InGaAl3Sb5 (Cm), (010) surface, 8.8 Å film by DFT-PBEsol → electron affinity 4.10 eV
Sc4RhAu2Ag (R-3m), (10-10) surface, 4.1 Å film by r²SCAN+SOC (remark: doubtful: it includes the strain energy of another functional's geometry) → surface energy 1.40 J/m²
V3Te2 (#139), neutral Te vacancy (Vac_{Te}), 25 atoms/cell by r²SCAN+D3(BJ) → density of states within about 0.4 eV of the Fermi level 0.723 states/eV per atom
Cr3Ge (Pm-3n), Sn substituting for Ge, 1 in 8 by DFT-PBEsol → density of states within about 0.4 eV of the Fermi level 0.769 states/eV per atom
AuCoO2 (#166), neutral O vacancy (VO), 28 atoms/cell by DFT-HSE06 → calculated widest gap near the Fermi level 1.617 eV, calculated gap between filled and empty levels 1.617 eV
K2CdGeO4 (I-4), (100) surface, 11.8 Å film by vdW-DF2 → calculated smallest direct gap 1.982 eV
InGaAl3As5 (Cm) by PET-OMAD-S (machine-learned potential) → lowest optical phonon at the zone centre (negative if imaginary) 51.14 cm⁻¹
VMo4GeSi2 (#15) by DFT-HSE06 → density of states within about 0.4 eV of the Fermi level 0.401 states/eV per atom